Calculated properties

1. Cr3Se4 (R-3, no. 148), in the Mo3Se4 lattice: PBEsol+DMFT largest lasting moment of a d shell in the paramagnet 0.413 μB, largest instantaneous moment of a d shell 2.007 μB
2. Ba2MnP2O8 (C2/m, no. 12), under biaxial strain of +1.6% in the (001) plane, other dimensions fixed: PBEsol+DMFT largest lasting moment of a d shell in the paramagnet 4.859 μB, largest instantaneous moment of a d shell 4.873 μB